Crystal  Space group  Case  Method  Remark  Result
monoclinic hafnium dioxide  P21/c  Cu–N defect pair (Cu_i–N_O), charge +1, spin 1/2, on the O site with 3 Hf at a mean 2.08 Å, about C1 symmetry, nucleus: O with 1 Cu at 1.95 Å and 3 Hf at 2.15 to 2.19 Å, 1.95 Å from the atom with the most spin, mean of 2 alike  DD-PBE0 on HSE06 geometries  -  a_iso(¹⁷O) -48.0 MHz; ¹⁷O dipolar hyperfine coupling T (A∥ = a_iso + 2T) -17.9 MHz; nuclear quadrupole coupling constant of ¹⁷O -3.08 MHz; local spin population from Voronoi analysis 0.101 electrons
C(CH)CHCHCHCH ring adsorbed on Ir(100)  -  -  rev-vdW-DF2  -  minimum adsorbate–surface C–Ir distance 2.08 Å; d_max(C-C) within the adsorbate 1.51 Å
α-cristobalite SiO2(101) with 4.9 single silanols per nm²  -  C atom (bonded to 3 C) of intact adsorbed Sc(MeCp)3, coverage 0.61 per nm²  r²SCAN ΔSCF on r²SCAN+rVV10 geometries  not checked against measurements; partly dissociated, with a bond stretched by over 18%  core-level C 1s binding-energy shift (relative to C bonded to 3 C and Sc in gaseous Sc(MeCp)3) -1.06 eV; initial-state part of the C 1s shift (relative to C bonded to 3 C and Sc in gaseous Sc(MeCp)3) -0.49 eV; final-state (screening) part of the C 1s shift (relative to C bonded to 3 C and Sc in gaseous Sc(MeCp)3) -0.57 eV
interstitial nitrogen near the interface between Si4O5N2 and Si(001)  -  1.5 Å into the Si from interface 2, bonded to 3 Si at charge +1, bonded to 2 Si at charge -1  HSE06 hybrid DFT  one site in one model; its rebonding leaves an atom further out short of a bond  net spin magnetic moment in charge state 0 1 Bohr magnetons; nearest-neighbor distance of the N atom, to Si, charge state 0 1.740 Å; IAO partial charge on N (charge state 0) -1.04 e; max. Hirshfeld spin per atom (Si, q = 0) 0.49 Bohr magnetons
amorphous In-Ga-Zn oxide (In:Ga:Zn = 1:1:2)  -  O atom (bonded to 2 In and 2 Zn; 2.86 Å from the defect) at an O vacancy (charge 0; the missing O was bonded to 2 In, 1 Ga and 1 Zn; nearest metals Ga at 1.6 Å, In at 1.9 Å, Zn at 2.3 Å, In at 2.7 Å and Ga at 3.0 Å)  LAK on r²SCAN geometries  such values missed their lab check; a learned potential made the glass; includes a lasting rearrangement of the glass  ¹⁷O quadrupole coupling C_Q (eQV_zz/h) 1.76 MHz
bare Mo(110)  -  band of the O-C stretch of CH3 bonded to O (one mode per cell) at the reacting site before the step OMe* → H2C=O* + H* (earlier: OMe is adsorbed alone), 1.1 nm² cell  rev-vdW-DF2  such values missed their lab check in r2SCAN+rVV10  ω_harm 973 1/cm
reaction Ta((CH3)3CN)(N(CH3)2)3(NH3)* → Ta((CH3)3CN)(HN(CH3)2)(N(CH3)2)2(NH2)* on N-terminated ε-TaN(10-11)  -  -  harmonic transition-state theory on r²SCAN+rVV10//rev-vdW-DF2  the same calculation in rev-vdW-DF2 missed its lab check on barriers; further bonds break past the saddle  lg(k_rev/s⁻¹) at 300 °C 0.6
AlH2(CH3)* → AlH(CH3)* + H* on the Al-terminated Ni2Al3(10-11) surface  -  -  optB88-vdW//rev-vdW-DF2  this method puts whole depositions too far uphill  reaction energy for separately adsorbed reactants and products -0.06 eV
Si on Zr's site in amorphous Ni50Zr50  -  mean over sites  RPBE on r²SCAN geometries  not checked against measurements; a learned potential made the glass; only 2 sites gave a value  E_sub (vs. bulk Si and bulk Zr) -0.69 eV
As2Se3 in the amorphous state  -  reaction Se-Se + HF → Se-F + H-Se of one molecule with one Se-Se bond, one 2.35 Å Se–Se bond picked for a low transition state, attacked Se bonded to 1 Se and 1 As, leaving Se bonded to 1 Se and 1 As at 92° to the bond  r²SCAN+rVV10  this method missed its lab check on reaction energies; a learned potential made the glass; the attacked bond doesn't fully break  free energy change of the reaction at 25 °C with every gaseous species at 1 bar 1.46 eV; free energy change of the reaction at 400 °C with every gaseous species at 1 bar 1.97 eV; free energy change of the reaction at 900 °C with every gaseous species at 1 bar 2.62 eV
gallium(III) phosphide  -  Cl at the P position (ClP), total magnetization (μB): 0 for q = +2, 1 for q = +1  r2SCAN meta-GGA  one charge is never the lowest (negative U)  ΔQ (+2/+1) 0.67 amu^½ Å; max. atomic displacement, +2/+1 0.03 Å
hawleyite (cadmium(II) sulfide)  -  I at the S position (IS), Δμ_i = 0 for all elements, relative to the elemental phases  rev-vdW-DF2 with HSE06 band edges  not converged with the cell's size; not checked against measurements  formation energy (E_F = E_g/2) 0.22 eV; favored charge state for the Fermi level at the gap center 1 e
a single Zn adatom at an A step (with a square microfacet) of Ru(0001)  -  -  transition-state theory on RPBE with PBEsol's prefactor  the same calculation in r2SCAN+rVV10 missed its lab check on barriers; only a scale, as the barrier is under 3 kT  rate constant k(25 °C) per path for terrace hops 1.3e+11 s⁻¹; rate constant k(100 °C) per path for terrace hops 2.2e+11 s⁻¹; rate constant k(250 °C) per path for terrace hops 4e+11 s⁻¹; rate constant k(400 °C) per path for terrace hops 5.7e+11 s⁻¹
TiO2(110) (rutile, clean surface)  -  C atom (in C2H5; bonded to 2 H and C, and to Ti of the surface) of the adsorbed product of the step ZnEt2 → ZnEt* + Et*, adsorption density 0.87 nm⁻²  PBEsol ΔSCF on r²SCAN+rVV10 geometries  not checked against measurements; the product may have lower forms  core-level C 1s binding-energy shift relative to C bonded to 3 H and C in gaseous ZnEt2 -1.67 eV
scandium trialuminide  Pm-3m  magnesium atoms randomly occupying aluminum lattice sites, 5.8 defects per 100 lattice sites, i.e. 8% of the Al sublattice  DFT (PBEsol)  -  shortest Mg–Mg distance 2.92 Å; closest Mg···Sc contact 2.90 Å; closest Mg···Al contact 2.88 Å; shortest Sc–Sc distance 3.93 Å; closest Sc···Al contact 2.80 Å; shortest Al–Al distance 2.83 Å
(2×1)-reconstructed Si0.5Ge0.5(100) surface with each dimer atom capped by a single H  -  band of the rock of CH3 bonded to N (mixed with the rock of CH3 bonded to C; the higher in wavenumber of 2 such; 3 modes per cell) at the reacting site after the step Si-H* + Hf(NEtMe)4 → Si-Hf(NEtMe)3* + HNEtMe, A_cell = 1.2 nm²  DFT (PBEsol)  one random arrangement of the alloy; the product may have lower forms  harmonic band position averaged over modes with intensities as weights 1204 1/cm
gas-phase exchange Pt(CH3)2(cod) + Al(CH3)2Cl = Pt(CH3)(cod)Cl + Al(CH3)3  -  cod: 1,5-cyclooctadiene  ωB97X-D3(BJ)  -  Pt-Cl distance (new bond, first product) 2.31 Å; MBO of the newly formed Pt–Cl bond in product 1 0.78; Hirshfeld charge of Pt in the first product 0.39 e; length of the new aluminum–carbon bond in the second reaction product 1.96 Å; Al–C Mayer bond order in the second product (new bond) 1.05; Hirshfeld (stockholder) charge on the second product's Al atom 0.59 e
gas-phase ligand exchange SiH3N(CH3)2 + SiH(CH3)3 → SiH4 + Si(CH3)3(N(CH3)2)  -  -  ωB97M-V//ωB97X-D3(BJ)  not checked against measurements  enthalpy change from reactants to products at 298 K -13.6 kJ/mol; Gibbs free energy of reaction at 100 °C and 1 bar -5.0 kJ/mol; Gibbs free energy of reaction at 200 °C and 1 bar -2.3 kJ/mol; Gibbs free energy of reaction at 300 °C and 1 bar 0.4 kJ/mol; Gibbs free energy of reaction at 400 °C and 1 bar 3.2 kJ/mol
gaseous OCH2CF3  -  name: 2,2,2-trifluoroethoxyl radical  binary-encounter-Bethe (BEB) theory on G0W0 levels//ωB97X-D3(BJ)  not checked against measurements  position of the maximum in the electron ionisation cross-section 108 eV
cobalt monoaluminide  Pm-3m  Br diffusing interstitially, at the energy maximum along the 3D migration pathway, 2 Co and 3 Al around Br, host Al pushed off regular sites  r2SCAN meta-GGA  run without spin, though r2SCAN would give the crystal moments; rough, from a coarse k-mesh  relaxation volume ΔV_rel 33.0 Å3
wurtzite-structure AlN containing 16.7 at.% calcium and 16.7 at.% zirconium relative to total cations  -  (0001) film biaxially strained by -2%, one Al32Ca8Zr8N48 SQS, P reversal in 48 f.u., lowest path found, path unconstrained  r²SCAN+rVV10  -  transition-state volume per cation 23.86 Å3; c/a ratio in the transition-state geometry 1.621; computed energy band gap (at the transition state) 1.97 eV
hexagonal wurtzite ZnO(0001) slab between the N-terminated (111) surfaces of two VN electrodes shorted together  -  sharp-interface monodomain model, 8 cation planes, VN (NaCl prototype, Fm-3m) strained to the film's in-plane cell  PBEsol on r²SCAN+rVV10 geometries  not checked against measurements; an electrode reconstructed; a band edge is near the Fermi level in r2SCAN+rVV10, so carriers may spill into the film  electric field across the film thickness (negative when opposing the polarisation) -3.8 MV/cm
Re substituting for Ta in amorphous Ta40W35Si25  -  avg. over sites  r2SCAN meta-GGA  a learned potential made the glass  Bader effective charge of Re, positive for electron loss -0.71 e; atomic volume of Re from Bader analysis 18.4 Å3; magnetic moment on Re 0 Bohr magnetons; separation of the rhenium atom from its closest neighbor 2.46 Å
amorphous 2:1:3 indium-gallium-zinc oxide  -  O atom (neighbours Zn at 2.04 Å (which has 5 O), In at 2.07 Å (4 O), In at 2.12 Å (5 O), Zn at 2.14 Å (5 O); 2.73 Å from the defect) at an O vacancy (charge 0; the missing O was bonded to 2 In and 1 Zn; nearest metals In at 1.7 Å, In at 2.2 Å, Zn at 2.4 Å, In at 3.0 Å and In at 3.1 Å), 1 eV line broadening, absolute energy scale set by the measured peak of ZnO  r²SCAN with a full core hole  such values missed their lab check; a learned potential made the glass  onset energy of the oxygen K-edge NEXAFS spectrum at the 0.25 Mb level 531.10 eV; O K-edge XAS centroid (528–548 eV) 538.41 eV; location of the 1st of 3 maxima in the O K-edge absorption cross-section 533.3 eV; energy position of oxygen K-edge XANES peak 2 of 3 538.2 eV; O K-edge photoabsorption peak location (no. 3 of 3) 542.4 eV
MgZnO2  Pmc21  Bi on Zn's site, an ordered alloy  DD-RSH-CAM  spin-orbit coupling matters here, and is left out; the host's gap may be too wide  charge-state transition level (3+/2+) referenced to the VBM 1.74 eV; charge-state transition level (3+/2+) under the CBM 3.99 eV; charge-state transition level (2+/+) referenced to the VBM 2.13 eV; charge-state transition level (2+/+) under the CBM 3.60 eV
amorphous HfO2 film on amorphous Al2O3  -  O atom (bonded to 1 H at 1.02 Å and 2 Al at 1.77 to 1.83 Å; bonded to the added H; 4.1 Å into the amorphous Al2O3 from the interface) at interstitial H (charge +1; 4.9 Å into the amorphous Al2O3 from the interface) in a stack  r²SCAN ΔSCF on HSE06 geometries  atoms' shifts narrowly missed their lab check; one small model of the interface  ΔBE (O 1s, same atom, with defect minus without) 1.49 eV
the gas-phase abstraction Si(CH3)3(N(CH3)2) + CF3 → Si(CH2)(CH3)2(N(CH3)2) + CHF3  -  -  PW6B95-D3(BJ)//ωB97X-D3(BJ)  the same calculation in ωB97M-V missed its lab check on activation energies  enthalpic barrier at 298 K from infinitely separated reactants along the doublet reaction path 27.1 kJ/mol
gaseous ZrCl4(PMe3)  -  name: tetrachloro(trimethylphosphine)zirconium  G0W0@ωB97X-D3(BJ)//ωB97X-D3(BJ)  not checked against measurements  ionisation energy of occupied level 13, counted from the highest, degenerate levels grouped 16.1 eV; ionisation energy of occupied level 14, counted from the highest, degenerate levels grouped 18.6 eV; ionisation energy of occupied level 15, counted from the highest, degenerate levels grouped 23.3 eV; ionisation energy of occupied level 16, counted from the highest, degenerate levels grouped 24.0 eV; ionisation energy of occupied level 17, counted from the highest, degenerate levels grouped 24.6 eV; ionisation energy of occupied level 18, counted from the highest, degenerate levels grouped 24.9 eV
polar orthorhombic (Pca21) Hf0.5Zr0.5O2 with La on 6.25% of the cation sites and H on 3.12% of the anion sites  -  stress-free, one quasi-random Hf15Zr15La2O62H2 cell, uniform polarization reversal with oxygen crossing the cation planes, through Pbcm  DFT (PBEsol)  the same calculation in r2SCAN+rVV10 missed its lab check; real films switch at far lower fields  intrinsic coercive field from the maximum slope of the switching path, forward 16.3 MV/cm; E_c,int from the path's maximum slope, backward direction 16.1 MV/cm
cubic indium sesquioxide  -  F–Mo defect pair (F_i–Mo_In), charge 0, spin 1, on the In site with 6 O at a mean 2.19 Å, about C1 symmetry, nucleus: In with 6 O at 2.13 to 2.25 Å, 3.34 Å from the atom with the most spin  HSE06 hybrid DFT  rough, as it's sensitive to the k-mesh; the isotropic part lacks core polarization  ¹¹⁵In HFC tensor principal value closest to zero 125 MHz; intermediate-magnitude principal value of the ¹¹⁵In hyperfine tensor 125 MHz; principal ¹¹⁵In hyperfine coupling constant of largest magnitude 132 MHz
Rh(111) (clean)  -  band of the symmetric In-C stretch of CH3 bonded to In (one mode per cell) at the reacting site after the step InMe3 → InMe2* + Me*, A_cell = 1.0 nm²  rev-vdW-DF2  such values missed their lab check in r2SCAN+rVV10; the product may have lower forms  ω_harm 427 1/cm
O-site N with added F close to the a-SiO2/a-InGaZnO4 interface  -  1.3 Å into the a-InGaZnO4 from interface 1  HSE06 hybrid DFT  one site in one model; includes a wider rearrangement of the stack; its depth differs with its charge; not checked against measurements  dissociation energy for release of a free F atom, defect charge q = 0 in both initial and final states 2.84 eV